According to DFT-r2SCAN, Au1 Pt1 Sr2 [P2<sub>1</sub>/m, monoclinic] has a 44 component of the elastic stiffness tensor in Voigt notation of 31.4 GPa, a 55 component of the elastic stiffness tensor in Voigt notation of 22.1 GPa, a 66 component of the elastic stiffness tensor in Voigt notation of 29.3 GPa, a 15 component of the elastic stiffness tensor in Voigt notation of 2.9 GPa, a 25 component of the elastic stiffness tensor in Voigt notation of 0.3 GPa and a 35 component of the elastic stiffness tensor in Voigt notation of 1.7 GPa. According to DFT-r2SCAN, Mg3PdPt2 [P4/mmm] has a 11 component of the elastic stiffness tensor in Voigt notation of 220 GPa, a 12 component of the elastic stiffness tensor in Voigt notation of 64.8 GPa, a 13 component of the elastic stiffness tensor in Voigt notation of 104 GPa, a 33 component of the elastic stiffness tensor in Voigt notation of 152 GPa, a 44 component of the elastic stiffness tensor in Voigt notation of 79.8 GPa and a 66 component of the elastic stiffness tensor in Voigt notation of 59.5 GPa. At the DFT-r2SCAN level, Co1 Hf1 In1 Ru1 [F-43m, cubic] shows a 11 component of the elastic stiffness tensor in Voigt notation of 269 GPa, a 12 component of the elastic stiffness tensor in Voigt notation of 107 GPa and a 44 component of the elastic stiffness tensor in Voigt notation of 103 GPa. At the DFT-r2SCAN level, B2 Co1 Fe1 La1 [I-4m2, tetragonal] shows a 11 component of the elastic stiffness tensor in Voigt notation of 316 GPa, a 12 component of the elastic stiffness tensor in Voigt notation of 74.8 GPa, a 13 component of the elastic stiffness tensor in Voigt notation of 77.8 GPa, a 33 component of the elastic stiffness tensor in Voigt notation of 202 GPa, a 44 component of the elastic stiffness tensor in Voigt notation of 48.0 GPa and a 66 component of the elastic stiffness tensor in Voigt notation of 121 GPa.